First-principles data

2H-MoS2 in P63/mmc, Sr on Mo's site by r2SCAN+rVV10 => distance from the Sr atom to its nearest neighbour, S (charge 0) 2.62 Å, displacement of the Sr atom from the lattice site (charge 0) 0.33 Å, distance from the Sr atom to its nearest neighbour, S (charge -1) 2.67 Å, displacement of the Sr atom from the lattice site (charge -1) 0.02 Å